First-principles data

MACE-MPA-0 (machine-learned potential) run on MoN in No. 194, substitutional Pb impurity at the Mo site (Pb(Mo)) (site 2 of 2), 1 in 16 finished: substitution energy E_sub = 6.3 eV
PET-OMat-S (machine-learned potential) run on Y2AgZn4Al3 in C222, Co substituting for Zn (site 2 of 3), 1 in 12 finished: substitution energy E_sub = 0.0 eV
DFT (PBEsol) run on AlCNbTi in No. 164, substitutional Ta impurity at the Ti site (Ta(Ti)), 1 in 8 (remark: doubtful) finished: substitution energy E_sub = 0.1 eV
DFT (PBEsol) run on LaPd2Y in No. 123, substitutional Pt impurity at the Pd site (Pt(Pd)), 1 in 16 finished: substitution energy E_sub = -0.7 eV
r²SCAN+D3(BJ) run on AgNCO in P21/m, Cl substituting for O, 1 in 8 finished: substitution energy E_sub = 0.3 eV
hybrid DFT (HSE06) run on Ag2ZnSnSTe3 in Cm, As substituting for Te (site 2 of 2), 1 in 12 (remark: doubtful: it includes the strain energy of another functional's geometry) finished: substitution energy E_sub = 1.1 eV
PET-OMat-S (machine-learned potential) run on As2MoTa in No. 164, substitutional Nb impurity at the Mo site (Nb(Mo)), 1 in 9 finished: substitution energy E_sub = -0.9 eV
hybrid DFT (HSE06) run on WAl5 in P6322, Zn substituting for W, 1 in 8 (remark: doubtful) finished: substitution energy E_sub = 2.5 eV
DFT (PBEsol) run on kusachiite (Bi2CuO4), substitutional Si impurity at the Cu site (Si(Cu)), 1 in 4 (remark: not the ground state) finished: substitution energy E_sub = -3.1 eV
DFT-LDA run on Y2VPO8 in I-4m2, S substituting for O (next to 1 P), 1 in 24 (remark: doubtful: it includes the strain energy of another functional's geometry) finished: substitution energy E_sub = 4.4 eV
TM run on AgCu4Ga3Y2 in No. 21, substitutional Sn impurity at the Ga site (Sn(Ga)) (4-fold site), 1 in 9 (remark: doubtful: it includes the strain energy of another functional's geometry) finished: substitution energy E_sub = -0.3 eV
DFT (r2SCAN) run on Ga4Zr5 in No. 193, substitutional Ta impurity at the Zr site (Ta(Zr)) (14-fold site), 1 in 20 finished: substitution energy E_sub = 0.5 eV
PET-MAD-S 1.6 (machine-learned potential) run on Mg2YPd in Cmcm, Cu substituting for Pd, 1 in 6 finished: substitution energy E_sub = 1.4 eV
r²SCAN+SOC run on α-AlC2Ti3, substitutional P impurity at the C site (P(C)), 1 in 16 finished: substitution energy E_sub = 1.2 eV
DFT (r2SCAN) run on Mg4Rh5Sc in No. 123, substitutional Ca impurity at the Mg site (Ca(Mg)) (next to 5 Mg, 8 Rh and 1 Sc), 1 in 16 finished: substitution energy E_sub = 0.8 eV
DFT (r2SCAN) run on Pt5NiAs in Pmmm, Ge substituting for As, 1 in 4 (remark: doubtful: the run may have ended in a false, metastable or unconverged electronic or spin state) finished: substitution energy E_sub = -0.7 eV
hybrid DFT (HSE06) run on ilmenite-type GeO3Zn in No. 148, substitutional Se impurity at the Zn site (Se(Zn)), 1 in 8 finished: substitution energy E_sub = 5.7 eV
DFT (PBEsol) run on Nb3Rh in No. 223, substitutional Cu impurity at the Rh site (Cu(Rh)), 1 in 8 finished: substitution energy E_sub = 1.4 eV
hybrid DFT (HSE06) run on Al10MoNi in No. 148, substitutional Li impurity at the Ni site (Li(Ni)), 1 in 4 finished: substitution energy E_sub = 0.3 eV
AM05 run on Ca2TiPd3Sb4 in C222, P substituting for Sb (site 1 of 3), 1 in 12 (remark: doubtful: it includes the strain energy of another functional's geometry) finished: substitution energy E_sub = 0.0 eV
DFT (PBEsol) run on In5N6Sc in No. 157, substitutional C impurity at the N site (C(N)) (site 2 of 3), 1 in 18 finished: substitution energy E_sub = 3.7 eV
DFT (r2SCAN) run on plumboselite (Pb3SeO5) in Cmc21, Sb substituting for Se, 1 in 4 (remark: doubtful: it includes the strain energy of another functional's geometry) finished: substitution energy E_sub = 0.2 eV
vdW-DF run on ordered CuGa0.5Al0.5O2 in No. 164, substitutional Si impurity at the Ga site (Si(Ga)), 1 in 4 finished: substitution energy E_sub = -0.3 eV
hybrid DFT (HSE06) run on Pd3S2Sn2 in No. 199, substitutional N impurity at the S site (N(S)), 1 in 8 finished: substitution energy E_sub = 2.5 eV